Crystal  Symmetry  Case  Theory  Density of states within about 0.4 eV of the Fermi energy [states/eV per atom]
Sb4Al2N3As3  P3m1  on the lattice of In4Al2N3As3  BLYP  0.358